Task: estimate the DFT (PBEsol) result for CuAu-ordered AlGaN2.
Answer: lattice parameter a 3.143 Å, unit-cell parameter c 4.425 Å, mass density 4.737 g/cc, ⟨d_NN⟩ 1.909 Å, smallest first-neighbour distance of gallium 1.949 Å and longest Ga–X distance (X = first-shell neighbor) 1.949 Å

Q: What does DFT (PBEsol) give for Ba-I ([111] axis strained uniaxially by +2.4%)?
A: The lattice parameter a is 4.916 Å, the mass density is 3.841 g/cc, the ⟨d_NN⟩ is 4.233 Å, the smallest first-neighbour distance of barium is 4.233 Å, the longest Ba–X distance (X = first-shell neighbor) is 4.329 Å and the ⟨ε_⊥⟩ is -0.166 %.
As measured, unstrained Ba (Im-3m) has a density of 3.6 g/cm³ (298 K, from structural data). As measured, unstrained Ba (bcc, Im-3m) has a = 5.01 Å (298 K).